Computed values

Calculations on zircon LuVO$_{4}$ (101) (Lu termination above 2 O, from the bulk band edges) with HSE06 yield an electron affinity of 2.6 eV. With r2SCAN+rVV10, we obtain for AgBS$_{2}$ (11$\bar{1}$) in C2/c (S termination above B, from the bulk band edges) an electron affinity of 4.0 eV. With HSE06, we obtain for SrLa$_{2}$O$_{4}$ (110) in Fd$\bar{3}$m (a half layer of La termination above O, from the bulk band edges) an electron affinity of -0.4 eV. Calculations on the (100) surface of CuMnO2 in C2/m (ending in O over CuMn, from the bulk band edges) with r2SCAN+U yield an electron affinity of 4.4 eV.